Calculated properties

compound & space group & system & functional & remark & net spin moment of the cell [μB] & largest spin moment on one atom [μB] \\
\hline
Cd$_2$S$_2$SeZn & P3m1, no. 156 & As$_\text{S}$ center (next to 3 Cd and 1 Zn), 12.5% As substitution & DFT (PBE) & doubtful: the moment doesn't fit the electron count, so bands are partly filled on this k-mesh & 0.778 & 0.160 \\
rock-salt BaTe & - & Bi$_\text{Te}$ center, 1 of 16 replaced & DFT (PBEsol) & - & 1 & 0.388 \\
ordered CdS$_{0.25}$Se$_{0.75}$ & R3m, no. 160 & Au$_\text{Cd}$ center (site 3 of 4), 6.25% Au substitution & DFT (PBEsol) & doubtful: the moment doesn't fit the electron count, so bands are partly filled on this k-mesh & 0.553 & 0.120 \\
AsBrCsLu & P-6m2, no. 187 & neutral Va$_\text{Br}$ center, 32 atoms per supercell & DFT (PBEsol) & doubtful: the moment doesn't fit the electron count, so bands are partly filled on this k-mesh & 0.778 & 0.020 \\
zinc-blende MgSe & F-43m & Fe substituting for Mg, 1 in 27 & DFT (PBEsol) & - & 4.001 & 3.270 \\
Bi$_2$OSe$_2$ & - & neutral Va$_\text{Bi}$ center (4-fold site) in a sheet, 20 atoms per supercell & r2SCAN meta-GGA & doubtful: the moment doesn't fit the electron count, so bands are partly filled on this k-mesh & 0.750 & 0.199 \\
2H-AlP & - & neutral Al$_\text{P}$ center, 36 atoms per supercell & DFT-LDA & doubtful: the moment doesn't fit the electron count, so bands are partly filled on this k-mesh & 0.500 & 0.187 \\
cuprite (Cu$_2$O) & - & P$_\text{O}$ center, 1 of 8 replaced & PBEsol+D3(BJ) & doubtful & 0.000 & 0.000 \\